DFT results

| crystal | symmetry | system | theory | remark | electron affinity [eV] |
|---|---|---|---|---|---|
| P4N6O | Pnnm | (010) surface, 3.4 Å film | HISS | - | 4.44 |
| KNaGe2As2 | - | (11-20) film, about 8 Å thick, with Ag for the outermost Na | HSE06 hybrid DFT | doubtful: the cells may differ in a second way, such as a distortion that only some of them made, so their differences needn't come from the stated change | 2.61 |
| ClCuSeTe | P2<sub>1</sub>/c, monoclinic | 2D form, 2 monolayers | r2SCAN+D4 | - | 4.41 |
| ordered In<sub>0.5</sub>Ga<sub>0.5</sub>P(110) surface | Pmc2<sub>1</sub>, orthorhombic | d<sub>slab</sub> = 10.3 Å | MGGAC | - | 3.69 |
| Sn2PtS6 | C2/m | sheet, 2 layers | HSE06+D3 | - | 4.53 |
| ordered Hf<sub>0.75</sub>Ti<sub>0.25</sub>SSe | Cm, monoclinic | 2D form, 2 monolayers | HSE06+D3 | - | 5.19 |
| AgBaFS(100) surface | P4/nmm, tetragonal | d<sub>slab</sub> = 16.8 Å | DFT (PBEsol) | - | 2.62 |
| As<sub>2</sub>K(010) surface | C2/m, monoclinic | d<sub>slab</sub> = 10.9 Å | HISS | - | 3.07 |